First-principles data

We ran a search for surface states (r²SCAN+rVV10) on monoclinic MgInAlP2Se in Pc and found that its calculated part of the energy gap E_g taken up by surface states is 0.01 eV, its calculated extent of occupied surface states into the band gap is 0.01 eV and its calculated band gap narrowing due to unoccupied surface states is 0.00 eV.

We ran DFT-HSE06 on layered LiCoO2 in R-3m and found that its net spin moment is 0.00 Bohr magnetons per atom.

We ran DFT-r2SCAN on a neutral O vacancy in Y3CuO6 in P-1 (O-rich) and found that its ΔE_f is 2.19 eV.

We ran DFT-r2SCAN on a (101)-oriented monoclinic LiAg3Te2 surface in P2_1/c and found that its ionization potential is 4.42 eV.

We ran DFT-r2SCAN on hexagonal CdS in P6_3/mmc and found that its ε_elec from r2SCAN is 7.86. When CdS (P63mc) is measured, the electronic permittivity is 5.32.

We ran DFT-r2SCAN on tetragonal SrIr4Zn8 in I4/mmm and found that its bulk modulus is 130 GPa.

When orthorhombic MgNb2O4 in Pbcn is calculated with DFT-PBEsol, the enthalpy of formation is -2.61 eV atom⁻¹.

When a (21-30)-oriented hexagonal Ru3Ge surface in P6_3/mmc is calculated with DFT-r2SCAN, the electron work function is 4.43 eV.

When orthorhombic YAlI6 in Fdd2 is calculated with r²SCAN+rVV10, the volume per atom is 39.1 Å³/atom.

We ran r²SCAN+rVV10 on monoclinic Ag2HgSnSeS3 in Cm and found that its crystallographic density D_x is 5.90 g/cc, its formation energy with respect to competing phases is 31 meV/atom and its cohesive energy per atom is 3.09 eV atom⁻¹.

When tetragonal CaEu2Ag2 in P4/mbm is calculated with DFT-r2SCAN, the enthalpy of formation is -0.26 eV atom⁻¹.

We ran r²SCAN+rVV10 on a (010)-oriented orthorhombic Mg2MnN2 surface in Ibam and found that its γ_surf is 1.81 J m-2.

We ran r²SCAN+rVV10 on Y4In2Se7 in P21/m and found that its volume per atom is 28.1 Å³/atom.

We ran DFT-r2SCAN on orthorhombic ScInI6 in Pnnm and found that its bulk modulus is 7 GPa.

We ran DFT-r2SCAN on SrTcO3 in Pnma and found that its volume per atom is 12.4 Å³/atom.

When a (100)-oriented tetragonal W2Tc3 surface in P4_2/mnm is calculated with DFT-r2SCAN, the γ_surf is 3.10 J m-2.

When orthorhombic Bi(TeO3)Cl in Pnma is calculated with r²SCAN+D4, the enthalpy of formation is -1.26 eV atom⁻¹.

We ran r²SCANh on tetragonal KCu15Zn8Sn8S32 in P-4 and found that its net spin moment is 0.00 Bohr magnetons per atom.

We ran r²SCAN+rVV10 on trigonal Hf2In2N in P-3m1 and found that its enthalpy of formation is -0.85 eV atom⁻¹.

We ran DFT-HSE06 on monoclinic ZnB2O4 in Pc and found that its calculated band gap is 6.76 eV.

When orthorhombic KCuS in Pnma is calculated with r²SCAN+rVV10, the elastic shear modulus is 5 GPa and the Young's modulus is 13 GPa.

We ran DFT-r2SCAN on cubic Hg3Ge23 in Pm-3n and found that its enthalpy of formation is 0.04 eV atom⁻¹.

When a (100)-oriented orthorhombic CdSc4Hf(AsO4)6 surface in Imm2 is calculated with DFT-r2SCAN, the ionization potential is 7.65 eV.

When orthorhombic K3GaWN4 in Pnna is calculated with DFT-PBEsol, the bulk modulus is 41 GPa.